gallium arsenide, vacancy–silicon complex (V$_{\mathrm{Ga}}$–Si$_{\mathrm{Ga}}$), charge -2, Cs symmetry, local vibrational mode: the 3rd highest of 3 by HSE06 at r2SCAN's lattice => harmonic wavenumber (64-site cell, one k-point) 360 cm-1
amorphous In-Ga-Zn oxide (In:Ga:Zn = 3:1:1), O atom (bonded to 3 In and 1 Ga; 2.56 Å from the defect) at interstitial H (charge -1; as a hydroxyl; nearest metals In at 2.6 Å, Zn at 2.8 Å, In at 2.8 Å, In at 2.9 Å and In at 3.0 Å) by r²SCAN (remark: not checked against measurements; a learned potential made the glass; it may ionize in a larger cell; metals trap two of the electrons, and in HSE06 such forms are almost never as stable as charge +1; includes a lasting rearrangement of the glass; without the cell's charged background, about 0.2 eV higher per unit of positive charge; with the core hole its sign may differ) => initial-state O 1s binding-energy shift (relative to its element's mean in the defect-free film) -0.30 eV, initial-state O 1s binding-energy shift (relative to the same atom without the defect) -0.11 eV
bixbyite In2O3 [Ia-3], N on O's site next to a vacancy of In, charge 0, C1 symmetry, atom: the defect's N, with 1 O and 1 In as neighbours by r²SCAN => on-site force constant (stiffest axis, with all other atoms held) 60.2 eV/Å², on-site force constant (middle axis, with all other atoms held) 3.35 eV/Å², on-site force constant (softest axis, with all other atoms held) 2.82 eV/Å²
sapphire (alumina), oxygen–yttrium complex (O$_{\mathrm{i}}$–Y$_{\mathrm{Al}}$), charge +2, spin 1, about C1 symmetry, nucleus: O with 3 Al at 1.90 to 2.17 Å, 1 O at 2.08 Å and 1 Y at 2.35 Å, 4.87 Å from the atom with the most spin by r2SCAN on HSE06 geometries => quadrupole coupling eQVzz/h of ¹⁷O -7.25 MHz, net spin on the atom (in its Voronoi cell) 0.511 electrons
*CF$_{2}$ → *CF + *F over Rh(100) by harmonic transition-state theory on optB88-vdW//rev-vdW-DF2 (remark: the same calculation in rev-vdW-DF2 missed its lab check on barriers) => log10 of the forward rate constant in s⁻¹ (200 °C) 9.8, log10 of the forward rate constant in s⁻¹ (300 °C) 10.3, log10 of the forward rate constant in s⁻¹ (400 °C) 10.6, log10 of the backward rate constant in s⁻¹ (300 °C, per site at unit coverages) 2.3
amorphous Ga-Zn oxide (Ga:Zn = 5:1), O atom (bonded to 2 Ga and 1 Zn; 3.82 Å from the defect) at an O vacancy holding two H (charge 0; as two H on metals; the missing O was bonded to 3 Ga; nearest metals Ga at 1.8 Å, Ga at 2.1 Å, Ga at 2.2 Å, Ga at 3.1 Å and Zn at 3.4 Å) by r²SCAN (remark: not checked against measurements; a learned potential made the glass; with the core hole its sign may differ) => initial-state O 1s binding-energy shift (relative to its element's mean in the defect-free film) -0.01 eV, initial-state O 1s binding-energy shift (relative to the same atom without the defect) 0.03 eV
β-gallium oxide, tantalum incorporated on the gallium sublattice, charge +1, spin 1/2, on the Ga site with 6 O at a mean 2.00 Å, about Cs symmetry, nucleus: Ta with 6 O at 1.97 to 2.14 Å, part of the defect and with the most spin by r2SCAN on HSE06 geometries (remark: transition-metal guests' couplings missed their lab check; sensitive to the k-mesh; rough, as it's sensitive to the k-mesh; the orbital term is left out, and may be large; the isotropic part lacks core polarization; in a test radical the isotropic part was over 25% off the all-electron value) => axial ¹⁸¹Ta hyperfine coupling b (A∥ = a + 2b) -58.9 MHz
the aqueous cleavage of the Al-N bond of Al(OH)2(H2O)-NHAl(OH)2(H2O) (a cluster model of AlN) by acetic acid, 3 further explicit waters, etchant at 1 mol/L, a path on which the metal first binds the new group by ωB97M-V/SMD//B3LYP-D4 (remark: this method missed its lab check; includes the metal's uptake of water; the metal may hold too few waters; forms with a further bridge, which can be much lower, were left out) => Gibbs energy of the reactant complex relative to the separated reactants (25 °C) -19.8 kJ/mol, Gibbs energy of the first transition state relative to the separated reactants (Al-O forms and H transfer, 25 °C) -2.0 kJ/mol, Gibbs energy of the intermediate relative to the separated reactants (with the bond whole and a new group other than water on the metal, 25 °C) -29.5 kJ/mol, Gibbs energy of the product complex relative to the separated reactants (25 °C) -73.4 kJ/mol
vacant O site near the interface between SiO$_{2}$ and relaxed Si$_{0.25}$Ge$_{0.75}$(001), 2.9 Å into the amorphous SiO2 from interface 2, at a site bonded to 2 Si by HSE06 (remark: one site in one model; one charge is only metastable; this method missed its lab check) => transition level above valence band of amorphous SiO2 (+2/0) 2.71 eV, transition level below conduction band of amorphous SiO2 (+2/0) 4.76 eV, transition level above valence band of Si0.25Ge0.75 (+1/0) -3.08 eV, transition level below conduction band of Si0.25Ge0.75 (+1/0) 3.91 eV, transition level above valence band of amorphous SiO2 (+1/0) 1.30 eV, transition level below conduction band of amorphous SiO2 (+1/0) 6.17 eV
germanium [#227], ordered alloy with gallium at a site fraction x = 1/16 on the germanium sublattice, neutral Ge15Ga cell of symmetry F-43m, in shear on (111) along [11-2], other stresses relaxed by r²SCAN => true shear stress (at 21% shear strain) 5.78 GPa, true shear stress (at 24.5% shear strain) 6.11 GPa, true shear stress (at 28% shear strain) 6.20 GPa, true shear stress (at 31.5% shear strain) 6.16 GPa, true shear stress (at 35% shear strain) 5.98 GPa
cubic boron arsenide, scandium incorporated on the boron sublattice, charge 0, atom: As with 4 B at 2.07 to 2.11 Å and 1 Sc at 3.10 Å, 3.1 Å from the defect by r2SCAN ΔSCF (remark: such values missed their lab check; one k-point can split like atoms by about 0.3 eV) => core-level As 3d binding-energy shift (relative to the perfect crystal) 0.27 eV, initial-state part of the As 3d shift (relative to the perfect crystal) 0.34 eV, final-state (screening) part of the As 3d shift (relative to the perfect crystal) -0.07 eV
GaN, layered hexagonal, buckling suppressed by constraint, cation-site dopants Zn (8.33%) and Sn (8.33%), stress-free, one quasi-random Ga40Zn4Sn4N48 cell by r2SCAN+rVV10 (remark: not checked against measurements) => lattice constant a 3.334 Å, lattice constant c 4.752 Å